amorphous silicon boron phosphorus oxide (B/(Si+B+P) = 0.21, P/(Si+B+P) = 0.1) | DFT (r2SCAN) (remark: a learned potential made the glass) | static dielectric constant 3.87
amorphous Te-Se-Ge (36 at.% Se and 25 at.% Ge, balance Te) | r2SCAN with HSE06's shift (remark: a learned potential made the glass) | refractive index at 1550 nm 3.130
amorphous HZO (Hf:Zr = 82:18) | DFT (r2SCAN) (remark: a learned potential made the glass) | static dielectric constant 21.5
amorphous tantalum bismuth titanium oxide (Bi/(Ta+Bi+Ti) = 0.34, Ti/(Ta+Bi+Ti) = 0.16) | r2SCAN+rVV10 (remark: a learned potential made the glass) | density 7.751 g/cm³ | Young's modulus 76.1 GPa | mean coordination of the cations 5.80 | mean bond length 2.092 Å | formation energy -2.63 eV/atom
amorphous Si17Te55Se28 | r2SCAN with HSE06's shift (remark: a learned potential made the glass) | refractive index at 1550 nm 3.581
amorphous SiAlON (33 at.% Si, 5.4 at.% Al, 37 at.% O and 24.7 at.% N) | r2SCAN+rVV10 (remark: a learned potential made the glass) | density 2.708 g/cm³ | Young's modulus 148 GPa | mean coordination of the cations 4.03 | mean bond length 1.700 Å | formation energy -2.14 eV/atom
amorphous Ge5Se55S40 | DFT (r2SCAN) (remark: a learned potential made the glass) | static dielectric constant 6.06
amorphous Sb-Te-Si-Ge (30 at.% Te, 20 at.% Si and 13 at.% Ge, balance Sb) | r2SCAN+rVV10 (remark: a learned potential made the glass) | density 5.271 g/cm³ | Young's modulus 32.0 GPa | mean coordination 3.09 | mean bond length 2.678 Å | formation energy 0.0985 eV/atom
amorphous hafnium lutetium oxide (Lu/(Hf+Lu) = 0.38) | r2SCAN+rVV10 (remark: a learned potential made the glass) | density 9.438 g/cm³ | Young's modulus 138 GPa | mean coordination of the cations 6.33 | mean bond length 2.161 Å | formation energy -3.75 eV/atom
amorphous Ta50Ti38Bi12 oxide | r2SCAN with HSE06's shift (remark: a learned potential made the glass) | calculated Tauc gap 4.15 eV | refractive index at 633 nm 2.255
amorphous zirconium bismuth titanium oxide (Bi/(Zr+Bi+Ti) = 0.32, Ti/(Zr+Bi+Ti) = 0.12) | r2SCAN with HSE06's shift (remark: a learned potential made the glass) | calculated Tauc gap 3.69 eV | refractive index at 633 nm 2.319
amorphous Si₀.₄₅₇N₀.₅₄₃:H (30 at.% H, 2.261 g/cm3) | r2SCAN+rVV10 (remark: a learned potential made the glass) | Young's modulus 111 GPa | mean bond length 1.752 Å | formation energy -0.719 eV/atom | pressure -0.37 GPa